Simulation summary

* orthorhombic RuPt (Pmma, #51), on the lattice of FePt: DFT (LDA) density of states within about 0.4 eV of the Fermi energy 1.398 states/eV per atom
* monoclinic Ca₂FeN₂ (C2/m, #12): SOGGA (remark: not the ground state) density of states within about 0.4 eV of the Fermi energy 0.380 states/eV per atom, spin polarization near the Fermi level -3.04 %, highest spin magnetic moment among all atomic sites 1.541 μ_B
* Sc3Ru2Ga (P4/mmm): DFT-HSE06 density of states within about 0.4 eV of the Fermi energy 0.365 states/eV per atom
* monoclinic Zr₃Au₆Fe₂Co (C2/m, #12): DFT-PBEsol density of states within about 0.4 eV of the Fermi energy 0.700 states/eV per atom, arithmetic mean of the Voigt and Reuss shear moduli 63.19 GPa, VRH Young's modulus 170.2 GPa, Poisson's ratio (Hill) 0.346, aggregate compressional wave velocity VP 4.369 km/s, polycrystalline transverse sound velocity 2.119 km/s
* tetragonal Fe₈B₃C (P422, #89): DFT-PBEsol density of states within about 0.4 eV of the Fermi energy 0.875 states/eV per atom, spin polarization near the Fermi level -9.15 %, arithmetic mean of the Voigt and Reuss shear moduli 145.5 GPa, VRH Young's modulus 366.7 GPa, stiffness matrix element C11 476.8 GPa, stiffness matrix element C12 179.7 GPa
* rhombohedral In₆AlN₆Sb (R3m, #160): DFT (LDA) density of states within about 0.4 eV of the Fermi energy 0.148 states/eV per atom
* cubic HfCu₃Se₄ (P4̄3m, #215): DFT-PBEsol density of states within about 0.4 eV of the Fermi energy 0.658 states/eV per atom, arithmetic mean of the Voigt and Reuss shear moduli 17.69 GPa, VRH Young's modulus 45.52 GPa, stiffness matrix element C11 71.89 GPa, stiffness matrix element C12 17.33 GPa, stiffness matrix element C44 13.15 GPa
* triclinic NbNi₄Ga (P1̄, #2): DFT-HSE06 (remark: doubtful: it relaxed to a cell whose proportions differ from the given one's by over 8%) density of states within about 0.4 eV of the Fermi energy 0.445 states/eV per atom
* tetragonal NbRh₂Al₃ (P4/mmm, #123): r²SCAN+rVV10 density of states within about 0.4 eV of the Fermi energy 0.351 states/eV per atom
* tetragonal Sc₈Si₅C (I4̄, #82): DFT-PBEsol density of states within about 0.4 eV of the Fermi energy 0.503 states/eV per atom, arithmetic mean of the Voigt and Reuss shear moduli 47.86 GPa, VRH Young's modulus 122.0 GPa, highest Gamma-point phonon wavenumber of the calculated cell 412.9 cm⁻¹, Poisson's ratio (Hill) 0.274, aggregate compressional wave velocity VP 6.753 km/s
* La3Bi6SbAs2 (C2/m): DFT-PBEsol density of states within about 0.4 eV of the Fermi energy 0.546 states/eV per atom
* Pd4AuSn (C2): DFT-r2SCAN density of states within about 0.4 eV of the Fermi energy 0.477 states/eV per atom, highest Gamma-point phonon wavenumber of the calculated cell 184.4 cm⁻¹